formula & system & method & remark & infrared intensity (per cell, field normal to the surface) [km/mol] \\
\hline
bare Mo(110) & band of the symmetric N-H stretch of NH2 bonded to two Mo (one mode per cell) at the reacting site after the step NH3 → NH2* + H* (NH3 dissociates at a bond to H), 1.1 nm² cell & rev-vdW-DF2 & not checked against measurements; the product may have lower forms & 0.8 \\
bare Cu(110) & band of the Mo-O stretch of O bonded to Cu and Mo (one mode per cell) at the reacting site after the step MoO2Cl2 → MoO2Cl* + Cl*, 1.1 nm² cell & r²SCAN+rVV10 & not checked against measurements; the product may have lower forms & 12 \\